Computed values

Ru8ZnGa23 (C2/m) by DFT-r2SCAN -> magnetic moment 0.00 μB per atom
TiTcO4 (P-421m) by DFT-r2SCAN -> maximum local moment m_max 1.58 μ_B, saturation magnetization 0.00 T, ferromagnetic stabilization energy relative to the lowest competing magnetic order -106 meV per magnetic atom
half-Heusler LiGaSn (210) surface by DFT-r2SCAN -> surface energy 0.83 J/m2
Bi2MgO4 (P4/ncc) by DFT-PBEsol -> magnetic moment 0.00 μB per atom
La2Pt2O7 (211) surface (Fd-3m) by DFT-PBEsol -> surface energy 1.41 J/m2
ordered Li2Hg0.5Cd0.5SnS4 (Pm) by r²SCAN+rVV10 -> magnetic moment 0.00 μB per atom
CdGaPS (R3m) by HSE06+D3 -> atomic volume 21.8 Å³/atom
Y5MnGa3 (P63/mcm) by DFT-r2SCAN -> theoretical electronic band gap 0.00 eV
ZrIBr2 (Pmmn) by r²SCAN+rVV10 -> heat of formation -1.42 eV per atom
LiMg6ScGa8Al8O32 (P1) by DFT-r2SCAN -> magnetic moment 0.00 μB per atom
ZrZnAl2 (211) surface (P4/mmm) by DFT-r2SCAN -> surface energy 1.82 J/m2
InAlP2 (Cm) by DFT-r2SCAN -> magnetic moment 0.00 μB per atom